[HSE06] alpha-Al2O3 (R-3c), Zr on Al's site next to interstitial H, in its lowest form at each charge (remark: the pair may not be bound; not checked against measurements): (2+/0) defect level above the top of the valence band = 4.26 eV, rate of change with pressure of ET − EV for the (+2/0) level = -11 meV/GPa, pressure dependence of the (+2/0) level depth below EC, d(EC − ET)/dP = 62 meV/GPa
[HSE06] ordered Mg0.5Zn0.5O (No. 26), Co in an interstitial position, alloy with ordered site occupancies (remark: a lower state may be missing; less sure for a partly filled d or f shell; the host's gap may be too narrow; this method missed its lab check): (2+/1+) defect level above the top of the valence band = 2.84 eV, (2+/1+) defect level below the bottom of the conduction band = 1.03 eV
[DD-RSH-CAM] ordered AlSb0.125As0.875 (No. 216), Al-site Au, ordered alloy, 16e, local environment 3As+1Sb, average bond 2.49 Å (remark: spin-orbit coupling matters here, and is left out; may be too deep; less sure for a partly filled d or f shell; a charge may not be stable): (1-/2-) defect level above the top of the valence band = 1.50 eV, (1-/2-) defect level below the bottom of the conduction band = 0.29 eV
[HSE06] cubic Sc2O3, Sc-site Fe, Wyckoff 8a site, 6-fold coordinated by O, mean neighbour distance 2.12 Å (remark: less sure for a partly filled d or f shell; a charge may not be stable; the carriers may be the host's own; the host's gap may be too narrow; this method missed its lab check): (3+/2+) defect level above the top of the valence band = 0.17 eV, (3+/2+) defect level below the bottom of the conduction band = 5.54 eV
[DD-RSH-CAM] ZnTe (No. 216), Zn-site Bi (remark: spin-orbit coupling matters here, and is left out; a charge may not be stable): (1-/3-) defect level above the top of the valence band = 2.54 eV, (1-/3-) defect level below the bottom of the conduction band = 0.27 eV
[DD-RSH-CAM] ZrSiO4 (No. 141), Si-site Pt (remark: spin-orbit coupling matters here, and is left out; less sure for a partly filled d or f shell): (1-/2-) defect level above the top of the valence band = 4.84 eV, (1-/2-) defect level below the bottom of the conduction band = 3.16 eV, (2-/3-) defect level above the top of the valence band = 5.90 eV, (2-/3-) defect level below the bottom of the conduction band = 2.10 eV, (3-/4-) defect level above the top of the valence band = 6.37 eV, (3-/4-) defect level below the bottom of the conduction band = 1.63 eV
[HSE06] diamond cubic Si (No. 227), defect pair of a Sb substitutional and a Bi substitutional, total spin moment of 1 μB in the +1 charge state and 0 μB in the 0 charge state (remark: it has rearranged away from the named sites; the pair isn't bound at some charges): (1+/0) defect level above the top of the valence band = 0.86 eV, (1+/0) defect level below the bottom of the conduction band = 0.28 eV
[HSE06] WO3 (No. 14), Ru in an interstitial position (remark: a lower state may be missing; a less sure level; less sure for a partly filled d or f shell; the host's gap is unsure; this method missed its lab check): (5+/4+) defect level above the top of the valence band = 1.40 eV, (5+/4+) defect level below the bottom of the conduction band = 1.76 eV, (4+/3+) defect level above the top of the valence band = 2.06 eV, (4+/3+) defect level below the bottom of the conduction band = 1.11 eV, (3+/2+) defect level above the top of the valence band = 2.49 eV, (3+/2+) defect level below the bottom of the conduction band = 0.67 eV